Simulation summary

r²SCAN run on O-vacancy defect near the interface of an amorphous Al₂O₃ film on amorphous SiO₂, 1.2 Å from interface 1 on the amorphous Al₂O₃ side (remark: one site in one model; the glass itself may hold the carrier; the defect moves or rebonds away from this site; the same calculation in HSE06 missed its lab check) finished: thermodynamic charge-state transition energy (0/-2) measured from the valence band top of amorphous Al₂O₃ = 4.17 eV